Simulation summary

At the r2SCAN level, BeCdGe2As4 (space group I-42m) shows a min. optical phonon freq. at Γ (imag. as negative) of 66.83 cm^-1.